Computed values

Within LAK on r2SCAN geometries, an O atom (bonded to 1 In, 1 Ga and 2 Zn; 2.70 Å from the defect) at an O vacancy (charge +2; the missing O was bonded to 1 In, 1 Ga and 2 Zn; nearest metals In at 2.3 Å, Zn at 2.4 Å, Zn at 2.5 Å, Ga at 2.8 Å and Zn at 3.4 Å) in low-density a-InGaZnO₄ model with ρ = 5.24 g·cm⁻³ (remark: such values missed their lab check; a learned potential made the glass) is found to have a ¹⁷O quadrupole coupling C_Q (eQV_zz/h) of 4.04 MHz.